{"compound": "hexagonal ZrRh6Ge4", "space_group": "P-6m2", "system": "neutral V_Rh (5-fold site), 33 atoms per supercell", "method": "r2SCAN", "avg. 1NN radial relaxation around the defect (+ outward, − inward) [Å]": -0.069, "max. displacement of host atoms [Å]": 0.161}
{"compound": "BaNi2SnSb", "space_group": "P4/nmm", "system": "neutral Ba vacancy, 30-atom cell", "method": "r2SCAN", "avg. 1NN radial relaxation around the defect (+ outward, − inward) [Å]": -0.043, "max. displacement of host atoms [Å]": 0.089}
{"compound": "HfTiMoCo", "space_group": "F-43m", "system": "neutral Mo-on-Hf antisite, 32-atom cell", "method": "r2SCAN", "avg. 1NN radial relaxation around the defect (+ outward, − inward) [Å]": -0.066, "max. displacement of host atoms [Å]": 0.098}
{"compound": "WRu2Pt", "space_group": "P4/mmm", "system": "neutral Ru-on-Pt antisite, 32-atom cell", "method": "r2SCAN", "avg. 1NN radial relaxation around the defect (+ outward, − inward) [Å]": -0.018, "max. displacement of host atoms [Å]": 0.047}
{"compound": "tetragonal MgHf3Pd4", "space_group": "P4/mmm", "system": "neutral Hf_Pd, 32 atoms per supercell", "method": "r2SCAN", "avg. 1NN radial relaxation around the defect (+ outward, − inward) [Å]": 0.017, "max. displacement of host atoms [Å]": 0.162}
{"compound": "orthorhombic Ta9VGe6", "space_group": "Amm2", "system": "neutral Ta_Ge (site 1 of 4), 32 atoms per supercell", "method": "r2SCAN", "avg. 1NN radial relaxation around the defect (+ outward, − inward) [Å]": 0.006, "max. displacement of host atoms [Å]": 0.185}
{"compound": "monoclinic La3YNi8", "space_group": "Cm", "system": "neutral V_Ni (site 1 of 4), 36 atoms per supercell", "method": "r2SCAN", "avg. 1NN radial relaxation around the defect (+ outward, − inward) [Å]": 0.081, "max. displacement of host atoms [Å]": 0.532}
{"compound": "RhCo2Al3", "space_group": "P4/mmm", "system": "neutral Rh vacancy, 24-atom cell", "method": "PBEsol", "avg. 1NN radial relaxation around the defect (+ outward, − inward) [Å]": -0.048, "max. displacement of host atoms [Å]": 0.049}
{"compound": "Nb2W2S5Se3", "space_group": "Cm", "system": "neutral Se vacancy (site 3 of 3), 24-atom cell", "method": "r²SCAN+rVV10", "avg. 1NN radial relaxation around the defect (+ outward, − inward) [Å]": -0.052, "max. displacement of host atoms [Å]": 0.075}
{"compound": "tetragonal W4Ir5Zn", "space_group": "P4/mmm", "system": "neutral V_Ir (site 2 of 3), 40 atoms per supercell", "method": "r2SCAN", "avg. 1NN radial relaxation around the defect (+ outward, − inward) [Å]": -0.017, "max. displacement of host atoms [Å]": 0.093}
{"compound": "orthorhombic La4Pt3Au", "space_group": "Pmm2", "system": "neutral V_La (next to 4 Au and 3 Pt), 32 atoms per supercell", "method": "r2SCAN", "avg. 1NN radial relaxation around the defect (+ outward, − inward) [Å]": 0.085, "max. displacement of host atoms [Å]": 0.373}
{"compound": "TaPt6Al", "space_group": "P4/mmm", "system": "neutral Al-on-Pt antisite (next to 8 Pt and 4 Ta), 32-atom cell", "method": "r2SCAN", "avg. 1NN radial relaxation around the defect (+ outward, − inward) [Å]": -0.021, "max. displacement of host atoms [Å]": 0.081}